Simulation summary

a freestanding HfO2 membrane with (101) faces and 6 cation layers, derived from the tetragonal P42/nmc polymorph (indexed on a 3.6 × 3.6 × 5.2 Å cell, bare, doped with 1 Ca for Hf and 1 O vacancy per 45 Å² cell, dopants in the outermost cation layer) was studied in LDA on r2SCAN+rVV10 geometries (remark: the same calculation in r2SCAN+rVV10 missed its lab check; includes the doped film's leaving its phase; the doped film is only metastable with the dopants in the middle), where its segregation energy from the film's middle (negative if favorable) equals -2.132 eV per Ca.